Relaxed structures from a DFT study of Co substituting for W at the (211) twin boundary in C11b WSi2

They can include metastable forms and reference structures, such as a clean host or a free molecule. Learned potentials proposed many of the starting structures, and made any amorphous part.

A periodic cell (CoSi108W53), relaxed in r2SCAN with the first 27 atoms held:
162
Lattice="9.3358 3.9674 0 -2.8725 7.9348 0 0 0 25.8618" pbc="T T T"
W 0.801 2.884 0
Si 3.208 4.11 0
Si 0.976 5.38 0
Si 8.158 5.38 0
W 2.955 6.852 0
Si -1.82 8.077 0
Si 5.362 8.077 0
Si 3.13 9.347 0
W 5.109 10.819 0
Si 2.856 1.69 1.214
Si 5.011 5.657 1.214
Si 7.165 9.625 1.214
W 5.042 3.079 1.57
W 0.015 7.047 1.57
W 7.197 7.046 1.57
Si 0.013 4.447 1.991
Si 7.195 4.447 1.991
Si 2.168 8.414 1.991
Si 0.013 4.447 23.871
Si 7.195 4.447 23.871
Si 2.168 8.414 23.871
W 5.042 3.079 24.292
W 0.015 7.047 24.292
W 7.197 7.046 24.292
Si 2.856 1.69 24.648
Si 5.011 5.657 24.648
Si 7.165 9.625 24.648
Si 0.039 1.906 2.45
Si 2.193 5.873 2.449
Si 4.349 9.84 2.448
W 2.149 3.313 2.964
W 4.304 7.28 2.963
W 6.458 11.248 2.965
Si 4.292 4.708 3.428
Si -0.734 8.677 3.43
Si 6.448 8.676 3.429
Si 4.323 2.174 3.866
Si -0.703 6.142 3.868
Si 6.479 6.141 3.866
W -0.709 3.569 4.349
W 6.472 3.568 4.349
W 1.445 7.536 4.348
Si 1.441 4.983 4.847
Si 8.625 4.984 4.849
Si 3.598 8.949 4.845
Si 1.455 2.442 5.278
Si 3.612 6.408 5.272
Si 5.768 10.377 5.276
W 3.61 3.839 5.779
W -1.415 7.807 5.785
W 5.765 7.804 5.78
Si -1.422 5.236 6.246
Si 5.761 5.232 6.238
Si 0.734 9.203 6.242
Si 5.767 2.696 6.707
Si 0.74 6.666 6.709
Si 7.92 6.667 6.708
W 0.733 4.097 7.175
W 7.911 4.097 7.174
W 2.89 8.063 7.174
Si 0.73 1.528 7.681
Si 2.882 5.494 7.675
Si 5.046 9.46 7.67
Si 2.895 2.945 8.104
Si -2.124 6.925 8.114
Si 5.057 6.916 8.103
W 5.045 4.342 8.616
W 0.032 8.339 8.616
W 7.205 8.333 8.607
Si 0.017 5.771 9.09
Si 7.202 5.757 9.084
Si 2.186 9.7 9.069
Si 0.05 3.23 9.531
Si 7.239 3.221 9.521
Si 2.205 7.204 9.518
W 0.034 0.659 9.983
W 2.195 4.634 9.984
W 4.347 8.582 9.989
Si 2.142 2.044 10.539
Si 4.298 6.034 10.495
Si 6.469 10.005 10.503
Si 4.329 3.495 10.913
Si -0.635 7.514 10.995
Si 6.483 7.454 10.96
Co 1.629 8.783 11.222
W 6.461 4.84 11.367
W -0.693 4.874 11.379
Si -0.695 2.291 11.727
Si 1.495 6.276 11.722
Si 3.602 10.197 11.725
Si 3.345 2.425 12.765
W 3.515 5.021 12.895
Si -1.719 6.549 12.918
Si 5.479 6.51 12.938
Si 3.275 7.811 12.856
W 5.66 9.007 12.932
W 1.263 1.114 12.971
Si 1.11 3.823 13.035
Si 8.265 3.809 12.962
Si 1.403 6.242 14.104
Si 3.57 10.209 14.119
Si -0.755 2.279 14.152
W 1.405 8.805 14.43
W -0.779 4.862 14.505
W 6.419 4.851 14.507
Si 4.257 3.466 14.862
Si -0.761 7.464 14.911
Si 6.426 7.453 14.928
Si 2.088 2.065 15.341
Si 4.252 6.024 15.361
Si 6.4 9.997 15.377
W -0.02 0.654 15.889
W 2.14 4.621 15.856
W 4.293 8.589 15.88
Si 7.174 3.219 16.347
Si 2.158 7.185 16.329
Si -0.005 3.227 16.351
Si -0.029 5.762 16.782
Si 7.151 5.757 16.793
Si 2.122 9.722 16.761
W -0.014 8.334 17.248
W 4.999 4.359 17.256
W 7.157 8.331 17.275
Si 2.858 2.951 17.749
Si -2.169 6.918 17.762
Si 5.01 6.913 17.76
Si 0.695 1.525 18.192
Si 2.846 5.491 18.184
Si 4.999 9.459 18.19
W 0.701 4.098 18.689
W 7.877 4.096 18.694
W 2.849 8.063 18.684
Si 5.729 2.697 19.151
Si 0.707 6.667 19.155
Si 7.886 6.665 19.161
Si -1.454 5.235 19.621
Si 5.724 5.232 19.616
Si 0.7 9.203 19.614
W 3.579 3.835 20.085
W -1.445 7.804 20.085
W 5.733 7.802 20.089
Si 1.432 2.44 20.587
Si 3.585 6.407 20.585
Si 5.74 10.374 20.587
Si 1.42 4.983 21.014
Si 8.601 4.982 21.016
Si 3.573 8.949 21.011
W -0.727 3.568 21.516
W 6.452 3.567 21.514
W 1.426 7.536 21.514
Si 4.307 2.173 21.995
Si -0.719 6.141 21.997
Si 6.461 6.14 21.995
Si 4.279 4.708 22.432
Si -0.747 8.676 22.434
Si 6.433 8.675 22.434
W 2.138 3.311 22.9
W 4.291 7.278 22.9
W 6.446 11.246 22.9
Si 0.03 1.904 23.41
Si 2.184 5.872 23.409
Si 4.338 9.839 23.409

A periodic cell (CoSi108W53, net moment 0.7 μB), relaxed in r2SCAN with the first 27 atoms held:
162
Lattice="9.3358 3.9674 0 -2.8725 7.9348 0 0 0 25.8618" pbc="T T T"
W 0.801 2.884 0
Si 3.208 4.11 0
Si 0.976 5.38 0
Si 8.158 5.38 0
W 2.955 6.852 0
Si -1.82 8.077 0
Si 5.362 8.077 0
Si 3.13 9.347 0
W 5.109 10.819 0
Si 2.856 1.69 1.214
Si 5.011 5.657 1.214
Si 7.165 9.625 1.214
W 5.042 3.079 1.57
W 0.015 7.047 1.57
W 7.197 7.046 1.57
Si 0.013 4.447 1.991
Si 7.195 4.447 1.991
Si 2.168 8.414 1.991
Si 0.013 4.447 23.871
Si 7.195 4.447 23.871
Si 2.168 8.414 23.871
W 5.042 3.079 24.292
W 0.015 7.047 24.292
W 7.197 7.046 24.292
Si 2.856 1.69 24.648
Si 5.011 5.657 24.648
Si 7.165 9.625 24.648
Si 0.034 1.903 2.446
Si 2.19 5.871 2.441
Si 4.344 9.839 2.445
W 2.141 3.31 2.955
W 4.297 7.278 2.959
W 6.451 11.245 2.959
Si 4.285 4.705 3.422
Si -0.743 8.673 3.423
Si 6.44 8.674 3.425
Si 4.315 2.171 3.858
Si -0.715 6.139 3.861
Si 6.47 6.139 3.862
W -0.721 3.566 4.342
W 6.464 3.565 4.343
W 1.435 7.535 4.341
Si 1.43 4.981 4.83
Si 8.61 4.979 4.842
Si 3.585 8.947 4.839
Si 1.443 2.434 5.264
Si 3.598 6.405 5.266
Si 5.748 10.371 5.271
W 3.595 3.829 5.762
W -1.436 7.8 5.771
W 5.745 7.801 5.771
Si -1.442 5.231 6.235
Si 5.742 5.231 6.23
Si 0.71 9.198 6.232
Si 5.744 2.693 6.699
Si 0.715 6.659 6.692
Si 7.901 6.66 6.702
W 0.713 4.091 7.151
W 7.89 4.088 7.17
W 2.862 8.048 7.171
Si 2.868 5.481 7.62
Si 0.707 1.52 7.661
Si 5.02 9.45 7.673
Si 2.87 2.958 8.091
Si -2.146 6.908 8.099
Si 5.032 6.909 8.098
W 5.012 4.357 8.588
W 0.009 8.321 8.599
W 7.185 8.327 8.594
Si 0.018 5.729 9.068
Si 7.179 5.754 9.08
Si 2.144 9.726 9.075
Si 0.069 3.238 9.506
Si 7.201 3.221 9.519
Si 2.172 7.185 9.491
Co 2.157 4.605 9.675
W 0.026 0.659 9.97
W 4.301 8.565 9.978
Si 2.128 2.066 10.476
Si 4.191 5.979 10.512
Si 6.428 9.993 10.487
Si 4.246 3.501 10.914
Si 6.44 7.441 10.932
Si -0.701 7.436 10.952
W -0.728 4.835 11.371
W 6.428 4.847 11.361
W 1.43 8.804 11.352
Si 1.568 6.019 11.577
Si -0.688 2.288 11.716
Si 3.594 10.214 11.723
W 1.363 1.106 12.922
Si 3.343 2.582 12.914
Si 8.282 3.833 12.919
Si -1.681 6.535 12.93
Si 5.518 6.535 12.937
Si 3.254 7.773 12.944
W 5.682 9.026 12.925
Si 1.093 3.846 13.012
W 3.541 5.088 13.03
Si -0.707 2.289 14.144
Si 1.474 6.26 14.138
Si 3.608 10.215 14.134
W -0.737 4.874 14.508
W 6.462 4.86 14.505
W 1.416 8.829 14.499
Si 4.306 3.478 14.932
Si -0.728 7.466 14.923
Si 6.457 7.464 14.928
Si 2.124 2.068 15.378
Si 4.28 6.028 15.377
Si 6.426 10.007 15.378
W 0.015 0.664 15.889
W 2.163 4.622 15.893
W 4.322 8.594 15.887
Si 0.025 3.233 16.359
Si 7.207 3.23 16.354
Si 2.178 7.197 16.356
Si -0.001 5.77 16.794
Si 7.178 5.766 16.796
Si 2.152 9.73 16.794
W 5.031 4.37 17.277
W 0.004 8.338 17.279
W 7.183 8.34 17.275
Si 2.881 2.957 17.77
Si -2.147 6.925 17.771
Si 5.034 6.923 17.772
Si 0.714 1.531 18.2
Si 2.868 5.498 18.202
Si 5.021 9.466 18.2
W 0.716 4.102 18.704
W 7.898 4.102 18.701
W 2.873 8.069 18.701
Si 5.75 2.703 19.165
Si 0.723 6.671 19.166
Si 7.904 6.671 19.166
Si -1.438 5.24 19.629
Si 5.744 5.239 19.63
Si 0.717 9.207 19.629
W 3.596 3.84 20.096
W -1.432 7.808 20.096
W 5.75 7.808 20.096
Si 1.445 2.444 20.594
Si 3.6 6.411 20.595
Si 5.754 10.379 20.595
Si 1.432 4.987 21.023
Si 8.614 4.987 21.022
Si 3.587 8.954 21.023
W -0.718 3.571 21.522
W 6.464 3.571 21.522
W 1.437 7.539 21.522
Si 4.316 2.176 22.001
Si -0.711 6.144 22
Si 6.47 6.143 22.001
Si 4.286 4.711 22.438
Si -0.74 8.678 22.438
Si 6.441 8.678 22.438
W 2.144 3.314 22.905
W 4.299 7.282 22.906
W 6.453 11.249 22.905
Si 0.036 1.906 23.416
Si 2.19 5.873 23.417
Si 4.344 9.841 23.417

A periodic cell (CoSi108W53, net moment 1.1 μB), relaxed in r2SCAN with the first 27 atoms held:
162
Lattice="9.3358 3.9674 0 -2.8725 7.9348 0 0 0 25.8618" pbc="T T T"
W 0.801 2.884 0
Si 3.208 4.11 0
Si 0.976 5.38 0
Si 8.158 5.38 0
W 2.955 6.852 0
Si -1.82 8.077 0
Si 5.362 8.077 0
Si 3.13 9.347 0
W 5.109 10.819 0
Si 2.856 1.69 1.214
Si 5.011 5.657 1.214
Si 7.165 9.625 1.214
W 5.042 3.079 1.57
W 0.015 7.047 1.57
W 7.197 7.046 1.57
Si 0.013 4.447 1.991
Si 7.195 4.447 1.991
Si 2.168 8.414 1.991
Si 0.013 4.447 23.871
Si 7.195 4.447 23.871
Si 2.168 8.414 23.871
W 5.042 3.079 24.292
W 0.015 7.047 24.292
W 7.197 7.046 24.292
Si 2.856 1.69 24.648
Si 5.011 5.657 24.648
Si 7.165 9.625 24.648
Si 0.03 1.903 2.448
Si 2.184 5.871 2.448
Si 4.338 9.839 2.448
W 2.136 3.311 2.958
W 4.29 7.277 2.959
W 6.445 11.245 2.958
Si 4.277 4.707 3.425
Si -0.749 8.675 3.425
Si 6.432 8.674 3.424
Si 4.305 2.172 3.862
Si -0.721 6.139 3.861
Si 6.459 6.139 3.863
W -0.729 3.567 4.342
W 6.451 3.567 4.342
W 1.424 7.534 4.342
Si 1.417 4.981 4.843
Si 8.598 4.981 4.841
Si 3.571 8.948 4.842
Si 1.429 2.438 5.269
Si 3.582 6.403 5.27
Si 5.737 10.372 5.269
W 3.575 3.832 5.77
W -1.45 7.802 5.767
W 5.73 7.8 5.767
Si -1.458 5.233 6.234
Si 5.721 5.231 6.239
Si 0.697 9.199 6.234
Si 5.728 2.695 6.699
Si 0.702 6.662 6.699
Si 7.882 6.664 6.696
W 0.696 4.096 7.167
W 7.873 4.094 7.161
W 2.848 8.058 7.163
Si 0.691 1.525 7.658
Si 2.842 5.483 7.669
Si 4.996 9.456 7.662
Si 2.853 2.946 8.107
Si -2.175 6.914 8.092
Si 5.006 6.912 8.093
W 4.994 4.357 8.591
W -0.024 8.325 8.586
W 7.154 8.329 8.581
Si -0.034 5.756 9.074
Si 7.144 5.757 9.064
Si 2.117 9.723 9.067
Si -0.017 3.223 9.515
Si 7.166 3.216 9.506
Si 2.154 7.177 9.506
W -0.032 0.647 9.953
W 2.127 4.601 10.005
W 4.287 8.579 9.971
Si 2.075 2.028 10.497
Si 4.249 6.011 10.489
Si 6.396 9.995 10.469
Si -0.761 7.466 10.93
Si 6.429 7.45 10.94
Si 4.257 3.454 10.992
W 1.418 8.804 11.343
W 6.417 4.848 11.35
W -0.781 4.876 11.367
Si -0.745 2.274 11.73
Si 1.431 6.273 11.737
Si 3.564 10.2 11.72
Co 1.139 1.026 12.69
Si 8.257 3.818 12.848
Si 1.112 3.898 12.862
W 3.515 5.009 12.931
Si 5.47 6.515 12.939
Si -1.734 6.612 12.94
Si 3.267 7.785 12.912
W 5.68 9.024 12.92
Si 3.14 2.405 12.973
Si -0.65 2.256 14.097
Si 1.494 6.268 14.141
Si 3.641 10.216 14.138
W -0.709 4.866 14.464
W 6.495 4.855 14.488
W 1.51 8.811 14.546
Si 4.333 3.471 14.876
Si -0.681 7.497 14.888
Si 6.498 7.456 14.899
Si 2.169 2.037 15.43
Si 4.309 6.019 15.37
Si 6.46 10.003 15.38
W 0.044 0.658 15.908
W 2.194 4.608 15.881
W 4.351 8.591 15.891
Si 0.047 3.23 16.325
Si 7.234 3.228 16.343
Si 2.215 7.182 16.361
Si 0.02 5.765 16.772
Si 7.206 5.77 16.783
Si 2.187 9.736 16.81
W 5.058 4.369 17.266
W 0.04 8.329 17.285
W 7.212 8.339 17.266
Si 2.911 2.954 17.764
Si -2.116 6.918 17.763
Si 5.059 6.92 17.763
Si 0.745 1.533 18.198
Si 2.893 5.49 18.195
Si 5.048 9.463 18.194
W 0.74 4.101 18.696
W 7.924 4.104 18.691
W 2.896 8.065 18.703
Si 5.776 2.702 19.164
Si 0.746 6.664 19.166
Si 7.926 6.672 19.158
Si -1.419 5.237 19.622
Si 5.764 5.238 19.619
Si 0.738 9.203 19.628
W 3.614 3.838 20.093
W -1.414 7.806 20.094
W 5.768 7.806 20.091
Si 1.46 2.444 20.592
Si 3.616 6.409 20.593
Si 5.771 10.379 20.589
Si 1.446 4.984 21.02
Si 8.629 4.987 21.017
Si 3.602 8.952 21.022
W -0.705 3.57 21.52
W 6.478 3.571 21.519
W 1.449 7.537 21.521
Si 4.327 2.175 21.999
Si -0.701 6.142 21.998
Si 6.481 6.143 21.997
Si 4.296 4.711 22.436
Si -0.732 8.678 22.436
Si 6.449 8.678 22.435
W 2.152 3.314 22.904
W 4.306 7.282 22.905
W 6.46 11.249 22.904
Si 0.041 1.906 23.415
Si 2.196 5.873 23.416
Si 4.35 9.841 23.416

A slab (CoSi108W53), relaxed in r2SCAN with the first 27 atoms held:
162
Lattice="9.3358 3.9674 0 -2.8725 7.9348 0 0 0 38.05" pbc="T T F"
Si 0.029 4.459 16.328
Si 7.211 4.459 16.328
Si 2.183 8.426 16.328
W 5.057 3.091 16.752
W 0.03 7.058 16.752
W 7.212 7.058 16.752
Si 2.868 1.698 17.099
Si 5.023 5.665 17.099
Si 7.177 9.633 17.099
W 0.805 2.892 18.322
Si 3.208 4.113 18.301
Si 0.98 5.388 18.327
Si 8.161 5.387 18.327
W 2.959 6.859 18.322
Si -1.819 8.081 18.301
Si 5.363 8.081 18.301
Si 3.134 9.355 18.327
W 5.113 10.826 18.322
Si 2.838 1.694 19.545
Si 4.993 5.662 19.545
Si 7.147 9.629 19.545
W 5.024 3.082 19.888
W -0.003 7.05 19.888
W 7.179 7.05 19.888
Si 0.002 4.45 20.311
Si 7.183 4.449 20.311
Si 2.156 8.417 20.311
Si 8.376 6.321 6.471
Si 1.247 6.467 6.589
Si 3.302 10.148 6.607
W 6.429 4.772 7.035
W -0.705 4.855 7.041
Si 4.234 3.456 7.413
Si -0.736 7.533 7.413
Si 6.44 7.476 7.404
Co 1.4 8.8 7.36
Si 4.347 5.978 7.836
Si 6.506 9.956 7.834
Si 2.216 2.012 7.852
W 0.034 0.673 8.343
W 2.165 4.665 8.336
W 4.331 8.588 8.369
Si 0.024 3.214 8.708
Si 7.216 3.202 8.732
Si 2.199 7.2 8.776
Si 7.183 5.765 9.245
Si 0.006 5.785 9.277
Si 2.164 9.741 9.298
W 5.028 4.355 9.772
W 0.01 8.336 9.799
W 7.201 8.329 9.772
Si 2.877 2.965 10.211
Si -2.14 6.93 10.195
Si 5.05 6.919 10.206
Si 0.727 1.541 10.64
Si 2.885 5.507 10.645
Si 5.041 9.47 10.643
W 0.737 4.11 11.146
W 7.915 4.105 11.141
W 2.898 8.075 11.166
Si 5.772 2.707 11.628
Si 0.744 6.675 11.63
Si 7.923 6.671 11.614
Si 5.761 5.25 12.087
Si -1.423 5.252 12.085
Si 0.736 9.222 12.093
W 3.609 3.85 12.568
W -1.422 7.816 12.566
W 5.768 7.814 12.565
Si 1.46 2.451 13.048
Si 5.774 10.386 13.046
Si 3.619 6.418 13.05
Si 1.448 4.994 13.471
Si 8.629 4.994 13.467
Si 3.606 8.961 13.477
W -0.698 3.582 13.977
W 6.484 3.582 13.979
W 1.455 7.549 13.985
Si 4.333 2.186 14.46
Si -0.695 6.154 14.456
Si 6.488 6.154 14.456
Si 4.301 4.722 14.891
Si -0.727 8.689 14.888
Si 6.456 8.69 14.889
W 2.158 3.325 15.371
W 4.314 7.293 15.372
W 6.466 11.26 15.371
Si 0.049 1.917 15.87
Si 2.204 5.884 15.871
Si 4.359 9.851 15.873
Si 0.023 1.909 20.77
Si 2.177 5.877 20.77
Si 4.331 9.844 20.77
W 2.13 3.316 21.281
W 4.284 7.284 21.281
W 6.439 11.251 21.281
Si 4.271 4.712 21.751
Si -0.756 8.68 21.751
Si 6.425 8.68 21.751
Si 4.302 2.175 22.185
Si -0.725 6.143 22.185
Si 6.457 6.143 22.185
W -0.733 3.571 22.658
W 6.449 3.571 22.658
W 1.422 7.538 22.658
Si 1.415 4.989 23.168
Si 8.596 4.989 23.168
Si 3.569 8.956 23.168
Si 1.431 2.443 23.59
Si 3.586 6.41 23.59
Si 5.74 10.378 23.59
W 3.58 3.841 24.089
W -1.447 7.808 24.089
W 5.735 7.808 24.089
Si -1.451 5.239 24.562
Si 5.73 5.239 24.562
Si 0.703 9.206 24.562
Si 5.731 2.698 25.029
Si 0.704 6.666 25.029
Si 7.885 6.666 25.029
W 0.701 4.099 25.479
W 7.883 4.099 25.479
W 2.856 8.067 25.479
Si 0.706 1.535 25.962
Si 2.86 5.503 25.962
Si 5.014 9.47 25.962
Si 2.862 2.952 26.434
Si -2.165 6.919 26.435
Si 5.016 6.919 26.435
W 5.015 4.355 26.901
W -0.012 8.322 26.901
W 7.169 8.322 26.901
Si -0.021 5.753 27.41
Si 7.16 5.753 27.41
Si 2.133 9.72 27.41
Si -0.021 3.21 27.859
Si 7.16 3.21 27.859
Si 2.133 7.178 27.859
W -0.02 0.646 28.269
W 2.134 4.614 28.269
W 4.289 8.581 28.269
Si 2.125 2.058 28.783
Si 4.279 6.025 28.783
Si 6.434 9.993 28.783
Si 4.304 3.452 29.323
Si -0.723 7.419 29.323
Si 6.458 7.419 29.323
W -0.748 4.878 29.694
W 6.434 4.878 29.694
W 1.407 8.845 29.694
Si -0.729 2.254 30.211
Si 1.426 6.222 30.211
Si 3.58 10.189 30.211
Si 1.367 3.743 30.641
Si 8.549 3.743 30.641
Si 3.522 7.71 30.641
W 1.395 1.101 30.997
W 3.549 5.068 30.997
W 5.704 9.035 30.997
Si 3.356 2.613 31.56
Si -1.671 6.581 31.56
Si 5.51 6.581 31.56
